First-principles data

At the DFT-PBE level, MnNbO4 (space group I-4m2) shows an energy of formation of -2.23 eV/atom.
According to DFT-PBE, Pb<sub>3</sub>SnSe<sub>2</sub>Te<sub>2</sub> (space group #12) has an energy of formation of -0.45 eV/atom.
Measurements on CdSiO3 (phase not stated) find a formation enthalpy of -1189 kJ/mol (298 K). At the SevenNet-l3i5 (machine-learned potential) level, CdSiO<sub>3</sub> (cadmium metasilicate) (space group #31) shows an energy of formation of -1.86 eV/atom.
According to DFT-PBE, WMo4Re12Mn12 (space group I-43m) has an energy of formation of -0.07 eV/atom.
According to DFT-PBEsol, ordered InP<sub>0.25</sub>As<sub>0.75</sub> (space group #115) has an energy of formation of -0.19 eV/atom.
At the DFT-PBE level, Hf<sub>5</sub>CN<sub>4</sub> (space group #12) shows an energy of formation of -1.64 eV/atom.
According to DFT-PBEsol, ordered Ba<sub>0.5</sub>Ca<sub>0.5</sub>ZrO<sub>3</sub> (space group #123) has an energy of formation of -3.31 eV/atom.
As measured, Fe4N (Pm-3m) has a formation enthalpy of -2.5 kcal/mol, or -0.0217 eV/atom (298 K). According to DFT-PBEsol, Fe<sub>4</sub>N (tetrairon nitride) (space group #221) has an energy of formation of -0.10 eV/atom.
At the DFT (LDA) level, WLaSb<sub>3</sub> (space group #57) (remark: doubtful: it includes the strain energy of another functional's geometry) shows an energy of formation of -0.37 eV/atom.
According to DFT-PBEsol, Zn<sub>3</sub>Se<sub>2</sub>Te (space group #164) has an energy of formation of -0.32 eV/atom.
At the PET-OMat-S (machine-learned potential) level, TiCoGe (space group P-62m) shows an energy of formation of -0.60 eV/atom.
According to DFT (LDA), MnCrP<sub>2</sub> (space group #58) (remark: doubtful: it includes the strain energy of another functional's geometry) has an energy of formation of -0.56 eV/atom.
At the DFT-PBE level, luzonite-type In<sub>0.25</sub>Ga<sub>0.75</sub>As shows an energy of formation of -0.31 eV/atom.
According to DFT-PBEsol, Co2NiAl6 (space group P-3m1) has an energy of formation of -0.33 eV/atom.
Experiment gives VSi2 (P6422) a formation enthalpy of -30 kcal/mol (298 K). According to DFT-PBEsol, hexagonal vanadium disilicide has an energy of formation of -0.59 eV/atom.
According to PBEsol+D3, Mg<sub>6</sub>S<sub>5</sub>Se (space group #156) (remark: doubtful: it includes the strain energy of another functional's geometry) has an energy of formation of -1.45 eV/atom.
At the PET-OMat-S (machine-learned potential) level, FePS<sub>3</sub> (iron phosphorus trisulfide) (space group #12) (remark: not the ground state; doubtful: it includes the strain energy of another functional's geometry) shows an energy of formation of -0.23 eV/atom.
At the rev-vdW-DF2 level, TiZnPbO<sub>4</sub> (space group #107) shows an energy of formation of -1.79 eV/atom.
At the MACE-MPA-0 (machine-learned potential) level, LiZn<sub>4</sub>PBi<sub>2</sub> (space group #123) shows an energy of formation of 0.01 eV/atom.
According to DFT-PBE, ZnLiB<sub>2</sub> (space group #187) has an energy of formation of 0.12 eV/atom.
At the MACE-MPA-0+D3(BJ) (machine-learned potential) level, ordered AlP<sub>0.375</sub>As<sub>0.625</sub> (space group #3) shows an energy of formation of -0.48 eV/atom.
According to DFT-PBE, Al<sub>10</sub>CrTa (space group #149) (remark: doubtful: it includes the strain energy of another functional's geometry) has an energy of formation of -0.14 eV/atom.
At the DFT-PBE level, CoV<sub>4</sub>Sb<sub>2</sub> (space group #140) shows an energy of formation of -0.12 eV/atom.
At the DFT-PBEsol level, ordered CsPbCl<sub>1.5</sub>Br<sub>1.5</sub> (space group #25) shows an energy of formation of -1.48 eV/atom.